First-principles data

According to rVV10, rhombohedral niobium sulfide NbS2 (space group #166) has an average volume per atom of 20.5 A^3/atom.